Calculations on Zr4MnCu in P4/mmm with DFT-r2SCAN yield a bulk modulus of 97 GPa.
Calculations on the I4/mcm CuAl$_2$(110)/P-4m2 InGaAs$_2$(100) [zincblende (110)] interface with r2SCAN+rVV10 yield a shortest distance across of 2.42 Å and an interface dipole of -0.293 eV.
With r2SCAN+rVV10 with HSE06 band edges, we obtain for Au(111) on CaWO4(112) (scheelite structure) an electron barrier of 2.12 eV.
Calculations on the F-43m AlSb(110)/P6$_3$/mmc MoTe$_2$(0001) heterointerface, lattice match 2 with r2SCAN+rVV10 with HSE06 band edges yield a valence offset (film less substrate) of 0.116 eV and a conduction offset (film less substrate) of 0.462 eV.
With r2SCAN+rVV10, we obtain for the P6$_3$/mmc AuSn(10-10)/Ibam SiSe$_2$(110) interface (remark: this method failed a lab check: work of separation) a work of separation of 0.303 J/m².
Calculations on PtSTe on BiBrTe with r2SCAN+rVV10 with HSE06 band edges (remark: this method failed a lab check: barrier for holes) yield a hole barrier from the lower sheet into the upper of -0.904 eV.
With DFT-r2SCAN, we obtain for Mo3Ti on amorphous Al2O3 (remark: a learned potential made the glass; this method failed a lab check: effective work function on HfO₂) an effective work function of 3.90 eV.
With r2SCAN+rVV10, we obtain for the Fm-3m Au(111)/Cmcm YGe(010) interface a work of separation of 2.34 J/m², a shortest distance across of 2.67 Å and a contact potential of 2.60 eV.
Calculations on the Fm-3m Pd(100)/I4/mmm Ba$_3$In$_2$O$_6$(001) interface with r2SCAN+rVV10 with HSE06 band edges (remark: this method failed a lab check: a barrier's change between two metals on one substrate) yield an electron barrier of 0.0879 eV and a hole barrier of 2.03 eV.
Calculations on the Pm-3m YPd$_3$(100)/Fm-3m NiO(100) interface with r2SCAN+rVV10 with HSE06 band edges (remark: this method failed a lab check: a barrier's change between two metals on one substrate) yield an electron barrier of 2.31 eV and a hole barrier of 2.31 eV.
With r2SCAN+rVV10 with HSE06 band edges, we obtain for the P2$_1$2$_1$2$_1$ BaSiO$_3$(001)/P6$_3$/mmc MoTe$_2$(0001) heterointerface a valence offset (film less substrate) of -1.42 eV and a conduction offset (film less substrate) of 3.83 eV.
With r2SCAN+rVV10, we obtain for I41/amd HfSiO4(101) on F-43m AlP(110) a work of separation of 0.863 J/m², a shortest distance across of 1.87 Å and an interface dipole of -1.01 eV.